First-principles data

- InYF$_{6}$ [P4/mmm], +1.5% biaxial strain in the (110) plane: DFT-PBEsol atomic volume 19.4 Å³/atom